Simulation summary

r2SCAN+rVV10 run on hydroxylated wz-ZnO(0001) (5.6 μ-OH nm⁻²), surface Zn atom (bonded to 3 O, and to F of the adsorbate; 1.2 Å below the adsorbate-free surface's top heavy atom) beside reacted HF (split into F (on Zn) and H (on O)), adsorbed at a surface density of 0.92 × 10¹⁴ per cm² (remark: the slab has an unscreened polarization field; other products may be lower) finished: shortest Zn–O bond = 1.98 angstrom, d_max(Zn–O) = 2.01 angstrom, d(Zn–F_ads) = 1.93 angstrom